Computed values

AlGaCaSe2TeS [P1] | PET-OMAD-S+D3(BJ) (machine-learned potential) | shear modulus (Hill average) 16.81 GPa | Young's modulus (Hill average) 42.91 GPa | Poisson's ratio (Hill average) 0.277 | longitudinal speed of sound in a polycrystal 3.512 km/s | transverse speed of sound in a polycrystal 1.952 km/s | elastic Debye temperature 223.0 K